{"compound": "RuFeP2", "space_group": "P21/m", "method": "PBEsol", "mean atomic volume [Å3/atom]": 12}
{"compound": "Mn2HfTeO8", "space_group": "Cmmm, No. 65", "method": "MACE-MPA-0 (machine-learned potential)", "remark": "doubtful: it relaxed to a cell whose proportions differ from the given one's by over 8%", "modulus of rigidity (Hill average) [GPa]": 70.69, "Young's modulus E in the Hill approximation [GPa]": 182.8, "VRH Poisson's ratio": 0.293, "aggregate compressional wave velocity V_P [km s⁻¹]": 6.213, "transverse wave speed c_T in a polycrystalline solid [km s⁻¹]": 3.362, "Debye temperature from elastic constants [K]": 487.4}